non-crystalline In–Ga–Zn oxide with [In]:[Ga]:[Zn] = 1:3:2, O atom (of a hydroxyl; neighbours Ga at 1.88 Å (which has 5 O), Zn at 2.10 Å (5 O); H at 0.971 Å; 0.97 Å from the defect) at an O vacancy holding two H (charge +2; as one H on metal and a hydroxyl; the missing O was bonded to 1 Ga and 3 Zn; nearest metals Zn at 1.8 Å, Zn at 1.9 Å, Ga at 2.2 Å, Zn at 2.9 Å and Ga at 3.3 Å) / LAK ΔSCF on r2SCAN geometries (remark: a learned potential made the glass; without the cell's charged background, about 0.2 eV higher per unit of positive charge) / O 1s core-level shift (CLS) from the mean O binding energy in the pristine film 0.90 eV
tetragonal Ta4N3 in I4/mmm, Bi-for-Ta substitution, rocksalt superstructure with ordered vacancies, minimum over the inequivalent sites / PBEsol on r2SCAN geometries (remark: not checked against measurements) / solution energy of Bi relative to bulk Bi and bulk Ta 5.81 eV
pristine (001) facet of monoclinic-phase WO3, ordered monolayer of the thiol C7H8S (R-SH → RS* + H*, R = benzyl, H* on a surface anion), 1.84 × 10¹⁴ molecules/cm², 1 per cell / BEEF-vdW on rev-vdW-DF2 geometries (remark: this kind of calculation missed its lab check; such changes were mostly too negative; protons moved, so the layer isn't quite the equation's product) / coating-induced work function change Δφ from the vacuum level shift under flat-band conditions -1.25 eV
bare α-quartz SiO2(0001) closed by siloxane bridges, etch step (*O)3SiF + HF(g) + HF(g) → (*O)2SiF2 + *OH + HF(g) (HF breaking the Si-O back bond, with a second HF as the proton's relay; once the site has reacted with 1 HF), 1.44 nm² supercell / HSE06-D3(BJ)//r2SCAN+rVV10 (remark: r2SCAN+rVV10 missed its lab check on barriers; a better way to the gas may need less) / max(E_later − E_earlier) over all pairs of states on the reaction pathway, desorption included 0.92 eV
non-crystalline In-Zn oxide of metal composition In:Zn = 2:1, In atom (bonded to 6 O at 2.07 to 2.46 Å), quenched sample no. 6, free of defects / DFT (r2SCAN) (remark: such values missed their lab check, which had only other elements; a learned potential made the glass) / indium-115 quadrupolar coupling C_Q 230 MHz / ηQ 0.84
cubic strontium titanium trioxide in Pm-3m, Pt interstitial / DD-RSH-CAM (remark: a lower state may be missing; spin-orbit coupling matters here, and is left out; less sure for a partly filled d or f shell; a charge may not be stable; this method missed its lab check) / (3+/4+) thermodynamic transition level above the valence band edge 0.68 eV / (3+/4+) thermodynamic transition level below the conduction band edge 3.59 eV / (2+/3+) thermodynamic transition level above the valence band edge 0.89 eV / (2+/3+) thermodynamic transition level below the conduction band edge 3.38 eV
individual ruthenium adatom on a two-monolayer pseudomorphic titanium film on Ta(110) / DFT-PBEsol (remark: the same calculation in r2SCAN+rVV10 missed its lab check on metal adatoms; the added element's arrangement is assumed) / Eb of the adatom relative to the free atom (negative = bound) -7.782 eV
bare GeO2(110) in the rutile structure, ordered monolayer of the sulfonic acid C18H38O3S (R-SO3H → RSO3* + H*, R = octadecyl, H* on a surface anion), 4.2 × 10¹⁴ molecules/cm², 3 per cell / rev-vdW-DF2 (remark: sensitive to the slab's thickness; not every molecule is bonded to the surface; protons moved, so the layer isn't quite the equation's product) / number of tail bonds in the gauche conformation 0 per cell / avg. no. of bonds to substrate 1.33 per molecule / average length of the bonds between the molecule's oxygen and surface germanium 2.03 Å
hexagonal Ru (elemental ruthenium) in P6_3/mmc, random distribution of Ti on the Ru sublattice, c = 12.0/100 per lattice site / LDA on PBEsol geometries / N(EF) 0.86 states/(eV atom)
the gas-phase oxidative addition RhH(CO)3 + Si2H6 → RhH(SiH3)2(CO)3 / ωB97X-D3(BJ) / partial charge on the product's rhodium atom (Hirshfeld scheme) 0.15 e
thermal ALD of MoSi2 on Mo/Si-terminated tetragonal MoSi2(110) from MoCl4, then SiH4, doses: 10 Pa for 2 s then 100 Pa for 10 s, with 5 s purges / a mean-field microkinetic model on optB88-vdW//rev-vdW-DF2 (worse than guessing on published processes) (remark: this model missed its lab check; self-limited growth) / net growth per cycle (GPC) of Mo at 200 °C 0.80 atoms/nm² / net growth per cycle (GPC) of Si at 200 °C 1.6 atoms/nm²
HfZrO4 in Cmmm, Mn on Zr's site / r2SCAN with HSE06 band edges (remark: less sure for a partly filled d or f shell; the host's gap may be too narrow; this method missed its lab check) / (1−/0) thermodynamic transition level above the valence band edge 2.35 eV / (1−/0) thermodynamic transition level below the conduction band edge 2.95 eV / (2−/1−) thermodynamic transition level above the valence band edge 2.96 eV / (2−/1−) thermodynamic transition level below the conduction band edge 2.33 eV
bare Mo(110) surface, band of the symmetric N-H stretch of NH2 bonded to two Mo (2 modes per cell) at the reacting site after the step N2H4 → NH2* + NH2* (N2H4 dissociates at its N-N bond), 1.1 nm² supercell / DFT-PBEsol (remark: the product may have lower forms) / bond length averaged over the stretching bonds 1.028 Å
zircon-type hafnium(IV) silicate, Ti-for-Hf substitution, overall spin moment 1 μB when the defect charge is -1, 2 μB when it is -2 / hybrid DFT (HSE06) (remark: such values missed their lab check) / reorganization energy in charge state -1, from the optimized geometry of charge state -2 1.16 eV / mean number of phonons emitted (Huang–Rhys factor) on relaxing in charge state -1 from the charge -2 geometry 24 / effective harmonic phonon energy of the q = -1 potential energy curve in the -1/-2 configuration coordinate diagram 42 meV / reorganization energy in charge state -2, from the optimized geometry of charge state -1 1.13 eV / mean number of phonons emitted (Huang–Rhys factor) on relaxing in charge state -2 from the charge -1 geometry 25 / effective harmonic phonon energy of the q = -2 potential energy curve in the -1/-2 configuration coordinate diagram 38 meV
non-crystalline Ga-Zn oxide of metal composition Ga:Zn = 2:1, Ga atom (bonded to 4 O; 2.49 Å from the defect) at interstitial H (charge -1; as a hydroxyl; nearest metals Zn at 2.3 Å, Ga at 2.4 Å, Ga at 2.5 Å, Zn at 2.6 Å and Ga at 3.3 Å) / HSE06 on r2SCAN geometries (remark: such values missed their lab check; a learned potential made the glass; it may ionize in a larger cell; metals trap two of the electrons) / ⁷¹Ga quadrupolar coupling constant C_Q 12.7 MHz
(2×1)-reconstructed Si0.5Ge0.5(100) surface with every dimer atom capped by a single Cl, one impact of a neutral 35 eV Ar atom, normal incidence, aim point 0.1 Å from the highest-lying Si, line–atom distances 0.64 Å (Cl, 1.9 Å above top) and 0.10 Å (Si, at top), 0 K slab, depth = distance below the highest host atom, negative when above / r2SCAN molecular dynamics (remark: one trajectory, not a mean) / kinetic energy of the impinging particle at a simulation time of 1 fs 35.01 eV / kinetic energy of the impinging particle at a simulation time of 6 fs 34.93 eV / kinetic energy of the impinging particle at a simulation time of 11 fs 33.98 eV / kinetic energy of the impinging particle at a simulation time of 16.2 fs 28.03 eV / kinetic energy of the impinging particle at a simulation time of 22.6 fs 11.87 eV / kinetic energy of the impinging particle at a simulation time of 24.4 fs 9.38 eV
SiF2 adsorbate on Ir(100) / optB88-vdW//rev-vdW-DF2 (remark: the same calculation in rev-vdW-DF2 missed its lab check) / surface binding energy of the adsorbate, Eb (negative if bound) -3.34 eV / reaction energy to form it from the gases HF, SiH4 and H2 -4.53 eV
TiN(111)/o-Hf0.5Zr0.5O2/TiN(111) capacitor with 5.6 excess O atoms/nm², Hf atom (bonded to 6 O at 2.00 to 2.34 Å and 1 Cl at 2.62 Å; bonded to the added Cl; 2.9 Å into the orthorhombic Hf0.5Zr0.5O2 from the electrode's outer plane that the polarization points towards) at interstitial Cl (1.5 Å into the orthorhombic Hf0.5Zr0.5O2 from the electrode's outer plane that the polarization points towards) in a stack / r2SCAN ΔSCF (remark: atoms' shifts narrowly missed their lab check; one small model of the interface; the oxide has a head-to-head domain wall; includes a wider rearrangement of the stack; atoms move off their sites; without the defect, a final state screened by an electron from the metal, up to 1 eV under the poorly screened one; a final state screened by an electron from the metal, up to 1 eV under the poorly screened one; the frozen core made Hf's shifts 21% too large in test molecules) / Hf 4f BE shift vs. the same atom without the defect -0.06 eV
layered hexagonal (held flat) AlN with Mg on 8.33% of the cation sites and Si on 8.33% of the cation sites, clamped to the wurtzite phase's (0001) plane at -2% biaxial strain, one quasi-random Al40Mg4Si4N48 cell / DFT (r2SCAN) (remark: not checked against measurements) / total energy relative to the wurtzite-structure film 583.1 meV per formula unit
non-crystalline In-Ga oxide of metal composition In:Ga = 1:5, O atom (bonded to 3 Ga; 3.58 Å from the defect) at an O vacancy holding one H (charge -1; as H on metal; the missing O was bonded to 3 Ga; nearest metals Ga at 1.8 Å, Ga at 1.8 Å, Ga at 2.0 Å, Ga at 3.3 Å and Ga at 3.6 Å) / LAK on r2SCAN geometries (remark: such values missed their lab check; a learned potential made the glass; metals trap two of the electrons, and in HSE06 such forms are almost never as stable as charge +1) / NQCC C_Q for ¹⁷O 6.62 MHz
InGaZnO4 in a low-density amorphous state at 5.24 g/cm³, Ga atom (bonded to 4 O; 3.56 Å from the defect) at interstitial H (charge +1; as a hydroxyl; nearest metals Ga at 2.4 Å, Ga at 2.6 Å, In at 2.8 Å, In at 3.1 Å and Zn at 3.3 Å) / HSE06 on r2SCAN geometries (remark: such values missed their lab check; a learned potential made the glass; includes a lasting rearrangement of the glass) / ⁷¹Ga quadrupolar coupling constant C_Q -6.9 MHz
the reaction Al(CH3)3* → Al(CH3)2* + CH3* on Al/Ni-terminated NiAl(110) precovered with 2.4 acac per nm², 1.64 nm² cell, acac: acetylacetonate / rev-vdW-DF2 (remark: this method missed its lab check on clean surfaces' barriers) / reverse Ea relative to isolated adsorbed products 0.86 eV
Si2H6* → SiH3SiH2* + H* on the Si-terminated TaSi2(10-12) surface with 7.9 CH3/nm² preadsorbed, 1.53 nm² surface supercell / r2SCAN+rVV10//rev-vdW-DF2 (remark: the same calculation in rev-vdW-DF2 missed its lab check on clean surfaces' barriers; the surface itself rearranges; the layer rearranges into a higher form than its reference, and a lower one may exist; an adsorbed state may be short-lived; the layer has a lower arrangement that the search missed; the barrier may be too low, as DFT didn't follow the whole path) / reverse Ea relative to isolated adsorbed products 1.58 eV
zero-bias MIM junction of FE ZrO2(111) (Pca2_1) with Ru(0001) on both sides, 6 cation planes thick, hcp Ru strained to fit the film, abrupt single-domain model, polarization counted from cubic fluorite, with 1 O removed for each outermost cation at its top interface, polarized toward the top interface / PBEsol with a finer k-mesh on r2SCAN+rVV10 geometries (remark: not checked against measurements; includes any change in the interface's reconstruction) / uncorrected oxygen removal energy at the stoichiometric interface with respect to O2 at 0 K 4.00 eV per O removed
non-crystalline In–Ga–Zn oxide with [In]:[Ga]:[Zn] = 2:2:1, mean spectrum of 8 random O atoms, melt-quench model no. 5, without defects, 1 eV smearing, energy calibration from the experimental ZnO peak position / r2SCAN with half a core hole (remark: such values missed their lab check; a learned potential made the glass) / photon energy at which the O K-edge absorption cross section first reaches 0.25 Mb 531.95 eV / O K-edge absorption centroid position in the 528–548 eV window 538.70 eV / energy of the absorption maximum in the single-peaked O K-edge spectrum 534.9 eV
interstitial hydrogen near the interface between amorphous ZrO2 and the underlying amorphous Al2O3, on the a-Al2O3 side, 4.7 Å from interface 2, bonds: 1 O at charge +1, 2 Al at charge -1, Fermi level at the valence band maximum of a-ZrO2, chemical potential from H2 molecules / HISS (remark: one site in one model; not checked against measurements) / E_form(q = 0) 2.52 eV / E_form(q = -1) 5.28 eV
wurtzite GaN in P63mc, Na on Ga's site, charge +1, C3v symmetry, local vibrational mode: the 3rd highest of 3, mostly of atoms other than the defect's Na, in a phonon gap / DFT (r2SCAN) (remark: its lab check passed, but had no case like this; the ground state's spin is unsure) / harmonic vibrational frequency 456 cm^-1 / harmonic wavenumber after ¹⁴N → ¹⁵N isotope substitution at an N site 2.24 Å from the defect Na atom 445 cm^-1
aqueous oxidation of the Si-Si bond of SiF3-SiH2PH2 (a cluster model of phosphorus-doped silicon) by peracetic acid, extra explicit H2O: 3, etchant: 1 mol/L, reaction type: multistep oxidation / ωB97M-V/C-PCM//B3LYP-D4 (remark: this method missed its lab check; the change with temperature is unreliable) / log10 of the pseudo-first-order Eyring rate constant per bond in s⁻¹ at 80 °C and 1 mol/L etchant 1.0
tetragonal Pt2Si (diplatinum silicide) in I4/mmm, isolated [001] nanowire with a diameter of 0.45 nm, made, 6 atoms/cell, cell formula Pt4Si2, 300 K, I ∥ wire axis / RPBE on rescaled r2SCAN geometries (remark: not checked against measurements; partly reconstructed from the ideal cut; gapped, so only thermal carriers conduct and the value is very unsure) / Sharvin conductance 0.662 G₀ / ballistic conductance per unit area 0.322 ×10¹⁵ S/m² / ballistic conductance per unit area relative to bulk 0.332 / bulk-normalized conductivity (CRTA, same τ as bulk) 0.112
non-crystalline Ga-Zn oxide of metal composition Ga:Zn = 1:5, O atom (of a hydroxyl; neighbours Zn at 2.02 Å (which has 4 O), Zn at 2.06 Å (4 O), Zn at 2.07 Å (2 O); H at 1.017 Å; 1.02 Å from the defect) at interstitial H (charge -1; as a hydroxyl; nearest metals Zn at 2.5 Å, Zn at 2.5 Å, Zn at 2.6 Å, Zn at 2.6 Å and Zn at 2.9 Å) / r2SCAN ΔSCF (remark: a learned potential made the glass; it may ionize in a larger cell; metals trap two of the electrons, and in HSE06 such forms are almost never as stable as charge +1; includes a lasting rearrangement of the glass; without the cell's charged background, about 0.2 eV higher per unit of positive charge) / O 1s core-level shift (CLS) from the mean O binding energy in the pristine film 0.69 eV
gas-phase dissociation Pt(CO)3(py) → Pt(CO)2(py) + CO, py: pyridine / ωB97M-V//ωB97X-D3(BJ) (remark: not checked against measurements) / bond dissociation energy at 0 K 0.64 eV
Ga adatom on single-layer 1T-SnS2 / HSE06+D3(BJ)//r2SCAN+rVV10 (remark: the same calculation in r2SCAN+rVV10 missed its lab check on metal adatoms; the program warned about an electronic state; may depend on the cell and k-mesh) / Eb of the adatom relative to the free atom (negative = bound) -2.299 eV